Computed values

GGA-PBEsol predicts that trigonal Y$_{2}$InN$_{3}$ (P$\bar{3}$m1, no. 164) has a mean electron mass of 0.41 electron masses.